1. niobium gallium carbide MAX phase: r²SCAN bulk modulus 188 GPa
2. ordered RuGe0.5Si0.5 (P4/mmm): r²SCAN bulk modulus 256 GPa
3. BiSrO2Br (Cmcm): r²SCAN bulk modulus 43 GPa
4. SnZnCa2 (P21/m): r²SCAN bulk modulus 39 GPa